Simulation summary

* InGaZnO4 (amorphous, quench rate = 270 K/ps), In atom (with a share of the trapped electrons; neighbours O at 2.14, 2.20, 2.23 and 2.23 Å; nearest metal Zn at 2.58 Å; 1.97 Å from the defect) at an O vacancy holding one H (charge -1; as H on metal; the missing O was bonded to 1 In, 1 Ga and 1 Zn; nearest metals Zn at 1.6 Å, In at 2.0 Å, Ga at 2.5 Å, Zn at 3.1 Å and Zn at 3.5 Å): LAK ΔSCF on r2SCAN geometries (remark: not checked against measurements; a learned potential made the glass; it may ionize in a larger cell; metals trap two of the electrons, and in HSE06 such forms are almost never as stable as charge +1; includes a lasting rearrangement of the glass; without the cell's charged background, about 0.2 eV higher per unit of positive charge) In 3d core-level shift (CLS) from the mean In binding energy in the pristine film -0.78 eV
* a-InGaZnO (In:Ga:Zn = 4:1:1), In atom (neighbours O at 2.13, 2.17, 2.21, 2.22, 2.23 and 2.25 Å; nearest metal Zn at 3.07 Å; 2.38 Å from the defect) at interstitial H (charge +1; as a hydroxyl; nearest metals In at 2.4 Å, In at 2.6 Å, In at 2.7 Å, Zn at 2.7 Å and In at 3.1 Å): r2SCAN ΔSCF (remark: not checked against measurements; a learned potential made the glass; without the cell's charged background, about 0.2 eV higher per unit of positive charge) In 3d core-level shift (CLS) from the mean In binding energy in the pristine film 0.31 eV